Computed values

Formula & Symmetry & Functional & Remark & Hole effective mass (harmonic mean over directions) [m_e] \\
\hline
CaTlSeCl & R3m & DFT-r2SCAN & - & 0.716 \\
CsHSe & P21/m & DFT-r2SCAN & - & 1.039 \\
K$_2$AuAgS$_2$ & C2/m & EV93 & doubtful & 0.498 \\
CdY$_2$O$_4$ & Cmcm & vdW-DF-cx & - & 0.938 \\
Ba$_2$AlTaO$_6$ & P4/mmm & DFT-PBEsol & doubtful & 1.396 \\
Ba$_4$Te$_3$O & Pm-3m & rMS-RPBEl & - & 1.433 \\
Al$_2$Si$_2$O$_7$ & C2/m & DFT-r2SCAN & doubtful & 1.898 \\
Mg2CdZnO4 & P4mm & HLE17 & doubtful & 0.829 \\
ordered SnS$_{0.5}$Se$_{1.5}$ & Pmn2$_1$ & DFT-PBEsol & doubtful & 0.460 \\
K$_2$HgTe & Fm-3m & rMS-RPBEl & - & 0.716 \\
MgAg$_2$SiSe$_4$ & I-42m & DFT-r2SCAN & doubtful & 0.843 \\
CaAl$_2$S$_4$ & I422 & DFT (LDA) & - & 1.123 \\
TiAuGa & F-43m & DFT-PBEsol & doubtful & 0.921 \\
MgCN2 & R-3m & GLLB-SC & doubtful: the differences between the cells may be largely numerical noise or rounding & 1.526 \\
YCuSe2 & C2/m & AK13 & - & 0.674 \\
Mg2Si2P3Bi & C2 & r2SCAN+D4 & - & 0.290 \\